an adlayer of CH on Al-terminated θ-CuAl2(001), 1.46 nm² cell; RPBE//rev-vdW-DF2 (remark: not checked against measurements; the surface itself rearranges); average formation energy per adsorbate with respect to CH4 and H2 gases, 2.7 adsorbates/nm² 0.94 eV; average formation energy per adsorbate with respect to CH4 and H2 gases, 5.5 adsorbates/nm² 0.93 eV; average formation energy per adsorbate with respect to CH4 and H2 gases, 6.2 adsorbates/nm² 1.07 eV; average formation energy per adsorbate with respect to CH4 and H2 gases, 6.8 adsorbates/nm² 1.16 eV; average formation energy per adsorbate with respect to CH4 and H2 gases, 8.2 adsorbates/nm² 1.32 eV; average formation energy per adsorbate with respect to CH4 and H2 gases, 8.9 adsorbates/nm² 1.40 eV